Calculated properties

rhombohedral CdB2PbO6 (R-3, #148), biaxially strained by +2.4% in the (10-10) plane by GAM => average electronic part of the relative permittivity 4.322, long-wavelength refractive index n∞ averaged over polarisation directions 2.079
cubic K3TlF4 (Pm-3m, #221) by r2SCAN+D3(BJ)-ATM => average electronic part of the relative permittivity 2.494, long-wavelength refractive index n∞ averaged over polarisation directions 1.579, extraordinary minus ordinary refractive index 0.000
tetragonal MgCdSe2 (P-4m2, #115), constrained to the MgCdS2 lattice by DFT (PBEsol) => average electronic part of the relative permittivity 5.921, long-wavelength refractive index n∞ averaged over polarisation directions 2.433, extraordinary minus ordinary refractive index -0.022
rhombohedral KAgF2 (R-3m, #166) by DFT (LDA) => average electronic part of the relative permittivity 2.644, long-wavelength refractive index n∞ averaged over polarisation directions 1.626, extraordinary minus ordinary refractive index -0.077
triclinic In3AuO6 (P-1, #2) by SOGGA11 => average electronic part of the relative permittivity 5.643, long-wavelength refractive index n∞ averaged over polarisation directions 2.376
hexagonal KCdP (P-6m2, #187) by HLE16 (remark: doubtful) => average electronic part of the relative permittivity 6.788, long-wavelength refractive index n∞ averaged over polarisation directions 2.605
CsZnI3 (Cmc21), at 6 GPa by r2SCAN+D3(BJ)-ATM => average electronic part of the relative permittivity 4.431, long-wavelength refractive index n∞ averaged over polarisation directions 2.105
InAl3N4 (R3m) by DFT (PBEsol) (remark: doubtful) => average electronic part of the relative permittivity 5.444, long-wavelength refractive index n∞ averaged over polarisation directions 2.333
monoclinic Li4TiSnN4 (C2/m, #12) by r2SCAN+D3(BJ)-ATM => average electronic part of the relative permittivity 7.404, long-wavelength refractive index n∞ averaged over polarisation directions 2.721
Cd2Zn2S3Se (Cmm2), +2.4% uniaxial strain along [010] by DFT (PBEsol) (remark: doubtful) => average electronic part of the relative permittivity 6.661, long-wavelength refractive index n∞ averaged over polarisation directions 2.581
orthorhombic Ca3MgC8 (Immm, #71) by AM05 => average electronic part of the relative permittivity 3.800, long-wavelength refractive index n∞ averaged over polarisation directions 1.950
monoclinic GaAl4BAs6 (Cm, #8) by r2SCAN+D3(BJ) (remark: doubtful) => average electronic part of the relative permittivity 9.423, long-wavelength refractive index n∞ averaged over polarisation directions 3.070
orthorhombic MgHfO3 (Cmcm, #63) by r2SCAN+D3(BJ) => average electronic part of the relative permittivity 3.995, long-wavelength refractive index n∞ averaged over polarisation directions 1.999
LaTeO3F (P-1) by DFT (r2SCAN) => average electronic part of the relative permittivity 3.072, long-wavelength refractive index n∞ averaged over polarisation directions 1.753
BaWS4 (I41/a) by DFT (PBEsol) => average electronic part of the relative permittivity 6.131, long-wavelength refractive index n∞ averaged over polarisation directions 2.476, frequency of the lowest Γ-point optical mode (negative values denote imaginary frequencies) -26.31 cm-1
ZrSnO4 (C2/c) by AK13 => average electronic part of the relative permittivity 4.614, long-wavelength refractive index n∞ averaged over polarisation directions 2.148